Task: estimate the r2SCAN meta-GGA result for orthorhombic Sn2SbSe4 [Fdd2, no. 43].
Answer: atomic volume 28.6 Å^3/atom

Q: What does DFT (PBEsol) give for cubic MnMgRb2F6 [Fm-3m, no. 225]?
A: The maximum spin magnetic moment on a single atom is 4.359 Bohr magnetons.

Task: estimate the HSE06 hybrid DFT result for Cd substituting for Al (5-fold site) in La2AuZn4Al3 [P-4m2] (1 in 12).
Answer: N(E) within ~0.4 eV of E_F 0.402 states/eV per atom

Task: estimate the optB88-vdW result for WMoGeSi3 [P4mm].
Answer: N(E) within ~0.4 eV of E_F 0.155 states/eV per atom

Q: What does r2SCAN+D3(BJ) give for a neutral As antisite on the Sn site (As_Sn) in hexagonal Sn3Y10As3 [P-62m, no. 189] (32-atom cell, from the pure elements)?
A: The E_f is -1.07 eV.

Q: What does r2SCAN+rVV10 give for monoclinic V2Ni2O7 [C2/m, no. 12] (remark: doubtful)?
A: The reciprocal of the direction-averaged inverse hole effective mass is 1.206 m₀.

Q: What does N12 give for Si substituting for Pt in PtCu3 [Pm-3m] (1 in 8)?
A: The substitution energy is -0.30 eV.

Task: estimate the DFT (PBEsol) result for monoclinic TlAl3Ni6Y2 [C2/m, no. 12].
Answer: formation enthalpy -0.46 eV/atom

Task: estimate the DFT (PBEsol) result for Ca5NbN4F2 [Amm2].
Answer: N(E) within ~0.4 eV of E_F 0.205 states/eV per atom

Q: What does DFT (PBEsol) give for Ru at the Fe position (Ru_Fe) in L12 GaFe3 (1 in 24)?
A: The N(E) within ~0.4 eV of E_F is 0.695 states/eV per atom, the DOS spin polarization near E_F is -15.51 %, the net spin magnetisation per cell is 53.93 Bohr magnetons and the maximum spin magnetic moment on a single atom is 2.392 Bohr magnetons.

Task: estimate the r2SCAN meta-GGA result for In at the Sn position (In_Sn) (6-fold site) in rhombohedral Sn2Ca [R-3m, no. 166] (1 in 16).
Answer: N(E) within ~0.4 eV of E_F 0.123 states/eV per atom

Q: What does BEEF-vdW give for Cd at the Bi position (Cd_Bi) in triclinic NbBiMnO5 [P1, no. 1] (1 in 4)?
A: The net spin magnetisation per cell is 0.997 Bohr magnetons and the maximum spin magnetic moment on a single atom is 4.465 Bohr magnetons.

Task: estimate the EAM (force field) result for the (100) surface of Pt3Au2Cu4 [C2/m] (12.0 Å film).
Answer: surface formation energy 2.09 J/m2

Task: estimate the r2SCAN+SOC result for Cs5AuAs2 [R-3m].
Answer: m_e* 0.48 m₀

Q: What does DFT-LDA give for hexagonal AgTaS2(10-10) surface [P6_3/mmc, no. 194] (14.2 Å film)?
A: The electron work function is 4.68 eV.

Q: What does r2SCAN meta-GGA give for trigonal Nb2ZrBaO8 [P-3m1, no. 164]?
A: The calculated minimum direct band gap is 4.639 eV.

Task: estimate the AM05 result for CsKZn2SbP [C2/m] (remark: doubtful: it includes the strain energy of another functional's geometry).
Answer: mixing energy relative to CsKZn2Sb2 and CsKZn2P2 in the P-3m1 structure 19.32 meV per atom

Task: estimate the HSE06 hybrid DFT result for NbRh3 [Pm-3m].
Answer: N(E) within ~0.4 eV of E_F 0.395 states/eV per atom

Q: What does DFT (PBEsol) give for a neutral Zr-on-Sc antisite (6-fold site) in Sc2Zr3Zn2 [R3m] (28-atom cell, from the pure elements)?
A: The E_f is 0.40 eV.

Q: What does r2SCAN meta-GGA give for a neutral Zr vacancy (V_Zr) (site 1 of 2) in monoclinic Zr3Hf4N7 [C2/m, no. 12] (42-atom cell)?
A: The average nearest-neighbor outward relaxation at the defect site is 0.056 Å and the largest host-atom relaxation distance is 0.090 Å.

Q: What does DFT-LDA give for Ge at the P position (Ge_P) (site 2 of 4) in a sheet of SiP2 (1 in 32)?
A: The electron affinity is 5.31 eV.

Q: What does HSE06 hybrid DFT give for Ni3Al2 [Fdd2]?
A: The calculated band gap E_g is 0.00 eV.

Q: What does r2SCAN meta-GGA give for the (110) surface of Y2PdGa [Fm-3m] (9.9 Å film)?
A: The N(E) within ~0.2 eV of E_F is 0.476 states/eV per atom.

Task: estimate the r2SCAN meta-GGA result for CaAgAu3P2 [Amm2].
Answer: formation enthalpy -0.36 eV/atom